DFT results

When TaNiB4 [Cmmm, no. 65] is calculated with DFT (PBEsol), the ρ(300 K) is 49.0 μΩ·cm.